DFT-r2SCAN run on Mg_Co at the Si-terminated CoSi2(111)/Ta-terminated WC-type TaN(0001) coincidence interface, one solute per 0.86 nm² of interface, lattice-matched at 7:12 surface cells with a 10.9° twist, mismatch strain of -2.2% and -2.2% taken up by TaN (remark: not checked against measurements; an idealized interface, with no sites tried inside the TaN; the conductor would break within itself first) finished: free-surface segregation energy from its most stable form, off the lattice sites beside an empty Co site, in bulk CoSi2 (negative if bound) (solute on the CoSi2 fracture surface) = -2.82 eV